Crystal & Case & Method & Remark & Result \\
\hline
amorphous phase of InGaZnO$_{4}$ (270 K/ps quench) & O atom (of a hydroxyl; neighbours Zn at 2.08 Å (which has 4 O), In at 2.22 Å (6 O), In at 2.25 Å (6 O); H at 0.971 Å; 0.97 Å from the defect) at interstitial H (charge +1; as a hydroxyl; nearest metals In at 2.7 Å, Zn at 2.8 Å, In at 2.8 Å, In at 3.1 Å and In at 3.1 Å) & r²SCAN & such values missed their lab check; a learned potential made the glass; includes a lasting rearrangement of the glass & nuclear quadrupole coupling constant C_Q of ¹⁷O -6.44 MHz; η$_{Q}$ 0.11 \\
a-SiO$_{2}$ with 4.1 OH/nm² & reaction O-H* + (O)2Hf(NEtMe)2* → (O)3Hf(NEtMe)* + HNEtMe (later ligand exchange; following O-H* + Hf(NEtMe)4 → O-Hf(NEtMe)3* + HNEtMe and then O-H* + O-Hf(NEtMe)3* → (O)2Hf(NEtMe)2* + HNEtMe; the grafted Hf is bonded to two O of the surface), surface cell area 1.45 nm² & r2SCAN+rVV10 & may be largely strain; one patch of a glass that a learned potential made & zero-point vibrational contribution to the energy of reaction to the separated products 0.03 eV \\